{"compound": "NaTeF5", "space_group": "Cm", "method": "DFT-PBEsol", "magnetic moment [μB/atom]": 0.0}
{"compound": "NiAs-type ScTe", "method": "r2SCAN+rVV10", "magnetic moment [μB/atom]": 0.0}
{"compound": "Pb2BI7", "space_group": "P1", "method": "r2SCAN+rVV10", "magnetic moment [μB/atom]": 0.0}
{"compound": "GaAu2Sc", "space_group": "#225", "method": "DFT-r2SCAN", "magnetic moment [μB/atom]": 0.0}
{"compound": "Al2USi2", "space_group": "#164", "method": "DFT-r2SCAN", "magnetic moment [μB/atom]": 0.6}
{"compound": "AuPd2Hf", "space_group": "#59", "method": "DFT-r2SCAN", "magnetic moment [μB/atom]": 0.0}
{"compound": "Pd5Hf3Na", "space_group": "#129", "method": "r2SCAN+rVV10", "magnetic moment [μB/atom]": 0.0}
{"compound": "Zn6Cd4Ba5O15", "space_group": "#71", "method": "DFT-r2SCAN", "magnetic moment [μB/atom]": 0.0}
{"compound": "InGaB2O6", "space_group": "#148", "method": "r2SCAN+rVV10", "magnetic moment [μB/atom]": 0.0}
{"compound": "Nb2Ti2Sr3O12", "space_group": "#146", "method": "DFT-r2SCAN", "magnetic moment [μB/atom]": 0.0}
{"compound": "Sm3CF5", "space_group": "#160", "method": "DFT-r2SCAN", "remark": "4f moments left out", "magnetic moment [μB/atom]": 0.0}
{"compound": "ZnAgF5", "space_group": "#2", "method": "r2SCAN+rVV10", "magnetic moment [μB/atom]": 0.0}